{"compound": "beta-Ga2O3", "system": "N_O-Mg_Ga complex, defect charge 0, 3-fold O site (O–Ga 1.84–1.94 Å) and 6-fold Ga site (Ga–O 1.94–2.07 Å)", "method": "r2SCAN", "Bader charge of Ga (mean over 2 atoms 3.2 Å from the defect's centre) [e]": 2.00, "Bader charge of O (mean over 2 atoms 3.7 Å from the defect's centre) [e]": -1.31}